Calculated properties

* V2O2(OH)3 [Cm]: r²SCAN+D4 largest local moment 1.18 μB, μ_0M_s 0.00 T, E(lowest non-FM order) − E(FM) -6 meV per magnetic atom
* Fe-langasite Sr3Fe3TaSi2O14: r2SCAN atomic volume 13.4 Å^3/atom
* gamma-GaSe: the study of doping limits (r²SCAN+rVV10, against HSE06's band edges) n-type doping limit below the CBM -0.07 eV, p-type doping limit relative to the valence band maximum -0.84 eV
* BiSbTe2S [R3m], (01-18) surface: r²SCAN+rVV10 γ_surf 0.36 J/m²
* Sm2CuMnO6 [P21/c], (010) face: the study of adsorption in HSE06+D4 (starting from r²SCAN's structures) HSE06-D4 adsorption energy of OH 0.52 eV
* Ge2Te3 [P-31m]: optB86b-vdW total magnetic moment per atom 0.00 μ_B/atom
* Y4As3 [I-43d]: r2SCAN formation energy per atom -1.45 eV atom⁻¹
* Cu2ZnSnTeSe3 [Cm], share: 10: HSE06 with 10% exact exchange Eg (HSE06, α = 10%) 0.00 eV
* MgZrGa2 [P4/mmm], (211) face: r2SCAN WF 3.73 eV
* ScCoSi [P4/nmm]: r2SCAN mass density 4.85 g/cm^3, energy relative to the most stable decomposition products 40 meV atom⁻¹, E_coh 5.22 eV atom⁻¹, electronic density of states at the Fermi level N(EF) 0.52 per eV per atom
* Li [Im-3m], no spin: r²SCAN+rVV10 formation energy per atom 0.00 eV atom⁻¹
* BeO [F-43m]: TDDFT on the F centre (PBE0, in an embedded cluster) TDDFT ⟨E_abs⟩ of the F center 5.81 eV, lowest F-center absorption energy (TDDFT) 5.81 eV, energy splitting ΔE of the F center's optical absorption band in TDDFT 0.00 eV